Calculations on 193Ir Mössbauer spectroscopy of IrSc2Li (Fm-3m) with r²SCAN yield an isomeric shift of iridium referred to Ir metal of 2.18 mm/s and a quadrupolar splitting for Ir of 0.00 mm/s. With r²SCAN, we obtain for 193Ir Mössbauer spectroscopy of Sn4Cu3IrLa2 (P-4m2) an isomeric shift of iridium referred to Ir metal of -0.27 mm/s. Calculations on 193Ir Mössbauer spectroscopy of IrFeSc4 (C2/c) with r²SCAN yield an isomeric shift of iridium referred to Ir metal of 2.60 mm/s. With r²SCAN, we obtain for 193Ir Mössbauer spectroscopy of IrNbHf2 (P4/mmm) an isomeric shift of iridium referred to Ir metal of 1.31 mm/s. Calculations on 193Ir Mössbauer spectroscopy of Ir2CsAs2 (I4/mmm) with r²SCAN yield an isomeric shift of iridium referred to Ir metal of -0.75 mm/s. With r²SCAN, we obtain for 193Ir Mössbauer spectroscopy of IrCrTi2 (P4/mmm) an isomeric shift of iridium referred to Ir metal of 1.36 mm/s. With r2SCAN+rVV10, we obtain for 193Ir Mössbauer spectroscopy of IrCoRbCl6 (C2) an isomeric shift of iridium referred to Ir metal of -1.96 mm/s. With r²SCAN, we obtain for 193Ir Mössbauer spectroscopy of IrNd3 (Pnma) an isomeric shift of iridium referred to Ir metal of 2.63 mm/s. Calculations on 193Ir Mössbauer spectroscopy of IrNiO4 (I41md) with r²SCAN yield an isomeric shift of iridium referred to Ir metal of 0.20 mm/s. With r²SCAN, we obtain for the 193Ir Mössbauer spectrum of NiIrZnIn (F-43m) an isomeric shift of iridium referred to Ir metal of -0.69 mm/s and a quadrupolar splitting for Ir of 0.00 mm/s. With r2SCAN+rVV10, we obtain for the 193Ir Mössbauer spectrum of RbIrCl6 (R-3m) an isomeric shift of iridium referred to Ir metal of -0.38 mm/s. With r²SCAN, we obtain for the 193Ir Mössbauer spectrum of Zr5Ir (C2/m) an isomeric shift of iridium referred to Ir metal of 1.75 mm/s. With r²SCAN, we obtain for 193Ir Mössbauer spectroscopy of IrPtBi2O8 (P2/m) an isomeric shift of iridium referred to Ir metal of 0.00 mm/s. With r²SCAN, we obtain for 193Ir Mössbauer spectroscopy of BiIrSc4 (P21/m) an isomeric shift of iridium referred to Ir metal of 2.39 mm/s. With r2SCAN+rVV10, we obtain for 193Ir Mössbauer spectroscopy of IrY4Cl5 (C2/m) an isomeric shift of iridium referred to Ir metal of 3.47 mm/s. With r²SCAN, we obtain for 193Ir Mössbauer spectroscopy of IrNi2W (I-4m2) an isomeric shift of iridium referred to Ir metal of 1.17 mm/s. Calculations on the 193Ir Mössbauer spectrum of ScIrPdGa (I-4m2) with r²SCAN yield an isomeric shift of iridium referred to Ir metal of 0.12 mm/s. With r²SCAN, we obtain for the 193Ir Mössbauer spectrum of Ba3LaIr2O9 (C2/c) an isomeric shift of iridium referred to Ir metal of -0.31 mm/s. Calculations on 193Ir Mössbauer spectroscopy of IrNiYGe2 (I-4m2) with r²SCAN yield an isomeric shift of iridium referred to Ir metal of -0.19 mm/s. With r²SCAN, we obtain for 193Ir Mössbauer spectroscopy of IrRh2Fe (Cm) an isomeric shift of iridium referred to Ir metal of 0.76 mm/s. With r²SCAN, we obtain for the 193Ir Mössbauer spectrum of CoIrSn4 (P4/mmm) an isomeric shift of iridium referred to Ir metal of -0.15 mm/s. Calculations on the 193Ir Mössbauer spectrum of ScMgIr2 (P4/mmm) with r²SCAN yield an isomeric shift of iridium referred to Ir metal of 0.44 mm/s. With r²SCAN, we obtain for 193Ir Mössbauer spectroscopy of Ir2La3B2N3 (I4/mmm) an isomeric shift of iridium referred to Ir metal of 0.72 mm/s. With r²SCAN, we obtain for 193Ir Mössbauer spectroscopy of IrTi3Te6 (R-3) an isomeric shift of iridium referred to Ir metal of -1.77 mm/s.